DFT results

Formula  System  Theory  Remark  Nuclear quadrupole coupling constant C_Q of ¹⁷O [MHz]  ηQ
amorphous InGaZnO4 (cooled at 3 K/ps)  O atom (bonded to 1 In and 2 Ga; to 1 In, 2 Ga and 1 Zn without the defect; 3.37 Å from the defect) at interstitial H (charge -1; as H on metal; nearest metals Zn at 1.7 Å, In at 1.8 Å, In at 2.8 Å, Ga at 3.3 Å and Zn at 3.5 Å)  DFT (r2SCAN)  such values missed their lab check; a learned potential made the glass; usually not the lowest form at this charge  5.87  0.39